First-principles data

| crystal | symmetry | system | method | result |
|---|---|---|---|---|
| Cd3Sn3WO12 | R3 | neutral V_Cd, 38-atom cell | r2SCAN | calculated HOMO-LUMO energy gap ΔEHL 0.599 eV |
| LaTiP2O8 | C2 | Cl_O (site 4 of 4), 1 in 32 | HSE06 | calculated HOMO-LUMO energy gap ΔEHL 0.730 eV; total magnetization of the cell 5 Bohr magnetons; largest local spin magnetic moment μ_spin 1.290 Bohr magnetons |
| ordered Hf0.5Ti0.5Se2 | Imma | neutral Ti_Hf, 24-atom cell | HSE06 | calculated HOMO-LUMO energy gap ΔEHL 0.155 eV |
| TiSi6C7 | Imm2 | Ge_C (site 4 of 4), 14.3% Ge | GFN1-xTB (tight binding) | calculated HOMO-LUMO energy gap ΔEHL 0.000 eV |